Simulation summary

| crystal | symmetry | method | volume per atom [Å³/atom] |
|---|---|---|---|
| Na4CuAgAs2 | Pmma | r²SCAN+rVV10 | 21 |